Computed values

HfCo$_2$ (space group Fd$\bar{3}$m), neutral point defect v$_{Hf}$, 24 atoms per supercell by PBEsol (remark: doubtful) → degree of spin polarisation around E$_F$ -25.04 %, M$_{tot}$ per cell 8.972 Bohr magnetons, highest spin magnetic moment among all atomic sites 0.904 Bohr magnetons
TiW$_2$ (space group Fmmm), (100)-oriented surface, slab thickness = 6.3 Å by r²SCAN+rVV10 (remark: doubtful: it includes the strain energy of another functional's geometry) → surface energy 3.65 J/m2
Al4AsP2Sb (space group Cm) by GFN1-xTB (tight binding) → B$_0$ 65 GPa
rocksalt SnP, (001)-oriented surface, slab thickness = 22.4 Å by revPBE → computed bandgap energy 0.00 eV
ordered Sn$_{0.5}$Si$_{0.5}$O$_2$ (space group P$\bar{4}$2$_1$m), (100)-oriented surface, slab thickness = 9.1 Å by PBE → valence band maximum below the vacuum level 7.39 eV
NaSi$_2$N$_3$ (space group Cmc2$_1$), (110)-oriented surface, slab thickness = 4.8 Å by PBE (remark: doubtful: it includes the strain energy of another functional's geometry) → surface energy 1.25 J/m2
Nb$_5$Se$_4$ (space group I4/m), neutral point defect Nb$_{Se}$, in the niobium-rich limit, using a cell of 27 atoms by optB88-vdW (remark: doubtful: it includes the strain energy of another functional's geometry) → ΔE$_f$ 1.60 eV
Zr4C3N (space group Pm-3m) by PET-OMat-S (machine-learned potential) → E$_{mix}$ (ref. ZrN and ZrC, both Fm$\bar{3}$m) -43.89 meV per atom
Rb$_4$MoSe$_4$ (space group P$\bar{4}$3m) by PBEsol → magnetic moment per atom 0.22 μB per atom
TaNbO$_5$ (space group Pm), point defect N$_{O}$ (site 5 of 5), 1 out of 20 by PBE → computed largest gap near E$_F$ 0.888 eV, computed energy separation between the highest filled and lowest empty states 0.888 eV
BaPb$_3$ (space group R$\bar{3}$m), (0001)-oriented surface, slab thickness = 5.7 Å by PBEsol → vacuum work function 2.71 eV
PtPdSi (space group F$\bar{4}$3m), (110)-oriented surface, slab thickness = 8.1 Å by PET-OMat-S (machine-learned potential) → surface energy 1.20 J/m2
Ag$_4$In$_2$SnSb (space group Pmm2), neutral point defect Ag$_{Sn}$, 32 atoms per supercell by PBE → near-Fermi-level density of states (DOS, window half-width ≈ 0.4 eV) 0.366 states/eV per atom
LaTiAl$_4$ (space group P6/mmm), (11$\bar{2}$0)-oriented surface, slab thickness = 4.5 Å by r2SCAN → vacuum work function 4.23 eV
ordered W$_{0.375}$Mo$_{0.625}$N (space group Cm) by r²SCAN+SOC → near-Fermi-level density of states (DOS, window half-width ≈ 0.4 eV) 0.346 states/eV per atom
CoPtNi (space group Imm2) by PBE → lattice constant a 2.653 Å, unit cell dimension b 3.631 Å, c 7.874 Å, theoretical density 13.69 g/cm³, average nearest-neighbour interatomic distance 2.568 Å, minimum interatomic distance 2.564 Å